[HSEsol] ordered W₀.₈Mo₀.₂C in Amm2, orthorhombic: calculated band gap = 0.00 eV
[PBEsol+SOC] V₃MoS₅Se₃ in P3m1, trigonal, on the lattice of W3MoS5Se3: calculated band gap = 0.00 eV
[DFT-r2SCAN] In3AlAs4 in P3m1, on the lattice of In3AlP4: calculated band gap = 1.14 eV
[HSE12s] CaPdF₆ in Fm-3m, cubic: calculated band gap = 5.20 eV